First-principles data

r2SCAN predicts that CeBN (Cmcm) has a mass per unit volume of 7.20 g cm⁻³, an energy relative to competing phases of -7 meV atom⁻¹, a cohesive energy of the solid of 6.33 eV/atom and a DOS(E_F) of 0.64 per eV per atom.
r2SCAN predicts that Sb2SiSe7 (P21) has a mass per unit volume of 4.40 g cm⁻³, an energy relative to competing phases of 12 meV atom⁻¹ and a cohesive energy of the solid of 3.03 eV/atom.
r²SCAN+U gives SrBiCoSbO6 (Pbca) a mass per unit volume of 6.65 g cm⁻³ and an energy relative to competing phases of 17 meV atom⁻¹.
r²SCAN+rVV10 predicts that Pt3S2 (P-3m1) has a mass per unit volume of 11.80 g cm⁻³, an energy relative to competing phases of 295 meV atom⁻¹, a cohesive energy of the solid of 5.02 eV/atom and a DOS(E_F) of 0.56 per eV per atom.
r2SCAN predicts that Gd3Ni2Pb (P-3m1) has a mass per unit volume of 9.20 g cm⁻³, an energy relative to competing phases of 186 meV atom⁻¹, a cohesive energy of the solid of 4.34 eV/atom and a DOS(E_F) of 0.44 per eV per atom.
r2SCAN gives Cs4NaAgBi2 (C2/m) a mass per unit volume of 4.77 g cm⁻³ and a cohesive energy of the solid of 1.88 eV/atom.
r2SCAN gives NaNb6Se8 (P-3) a mass per unit volume of 6.53 g cm⁻³, an energy relative to competing phases of 11 meV atom⁻¹, a cohesive energy of the solid of 5.03 eV/atom and a DOS(E_F) of 0.16 per eV per atom.
r2SCAN gives MgMn2AlGe2 (P4/nmm) a mass per unit volume of 5.17 g cm⁻³, an energy relative to competing phases of 30 meV atom⁻¹, a cohesive energy of the solid of 3.48 eV/atom and a DOS(E_F) of 0.31 per eV per atom.